First-principles data

optB88-vdW//rev-vdW-DF2 run on the reaction NH2* + O* → NH* + OH* on Si-terminated Mo3Si(110) (remark: not checked against measurements) finished: reaction energy (each species adsorbed separately) = 0.37 eV
RPBE//rev-vdW-DF2 run on cyclo[C(CHC)CHCHCHCHCH]* + O* → cyclo[C(CHC)CHCCHCHCH]* + OH* on Ru(101̄1) (remark: not checked against measurements) finished: reaction energy (each species adsorbed separately) = 0.99 eV
rev-vdW-DF2//r²SCAN+rVV10 run on bare silicon (001) wafer surface, 2×1 reconstructed, reaction SiH4(g) → SiH3* + H* (dissociative adsorption) at facing atoms of two dimer rows (bare Si and bare Si), 2.36 nm² surface cell (remark: not checked against measurements; a state with two lone dangling bonds may have a lower, spin-polarized form) finished: reaction energy (from the separated reactants to the product) = -1.64 eV
r²SCAN+rVV10 run on TiN(111) slab with NH groups filling all the positions that would continue the N sublattice, reaction N-H* + HfCl4 → N-HfCl3* + HCl, 0.93 nm² supercell (remark: not checked against measurements) finished: reaction energy (from the separated reactants to the adsorbed products) = -1.64 eV, reaction energy (from the separated reactants to the separated products) = -1.20 eV, desorption energy of the gaseous product = 0.44 eV
optB88-vdW//rev-vdW-DF2 run on *SiBr₂CH₃ → *SiBrCH₃ + *Br on t-WSi₂(112) (tetragonal phase, Si-terminated) (remark: not checked against measurements) finished: reaction energy (each species adsorbed separately) = -0.35 eV
rev-vdW-DF2 run on SiFCH₃* → SiCH₃* + F* step on the Ni-terminated δ-Ni₂Si(100) slab (axes b < a < c) (remark: not checked against measurements) finished: reaction energy (each species adsorbed separately) = 0.35 eV
rev-vdW-DF2//r²SCAN+rVV10 run on amorphous TiO₂ with 4.1×10¹⁴ OH/cm², reaction Hf(NO3)4 → Hf(NO3)3* + NO3*, 1.46 nm² supercell (remark: not checked against measurements; one patch of a glass that a learned potential made) finished: reaction energy (from the separated reactants to the adsorbed products, with the surface annealed) = -1.33 eV
ωB97M-V//r²SCAN+rVV10 run on amorphous Si3N4 with 4.3 NH2 and 4.3 NH per nm², reaction N-H* + SiH3(nBu) → N-SiH2(nBu)* + H2 (SiH3(nBu) = butylsilane), 1.16 nm² cell (remark: not checked against measurements; its edge-sharing tetrahedra may be unusually reactive; one patch of a glass that a learned potential made; the slab has a lower form) finished: reaction energy (from the separated reactants to the adsorbed products) = -1.03 eV, reaction energy (from the separated reactants to the separated products) = -0.95 eV, desorption energy of the gaseous product = 0.08 eV